First-principles data

According to DFT-r2SCAN, B on Si's site with added H near the interface of Si3N4 on Si(001) (3.8 Å into the Si from interface 1) (remark: one site in one model; this method missed its lab check) has a B-H bond distance, charge state 0 of 1.232 Å, a harmonic B-H stretch wavenumber, charge state 0 of 2248 cm^-1, an anharmonic B-H stretch LVM frequency, charge state 0 of 2111 cm^-1, a harmonic B–D stretching frequency, charge state 0 of 1657 cm^-1 and an anharmonic stretch wavenumber of the B-D bond, charge 0 of 1582 cm^-1.